Formula; Space group; Method; Result
triclinic Na3Ag2HP4O14; P-1; r2SCAN; largest spin moment within a sphere 0.48 μB
rhombohedral Rb3TaPo3Se; R3m; r2SCAN+rVV10; distance to the next valence band 0.32 eV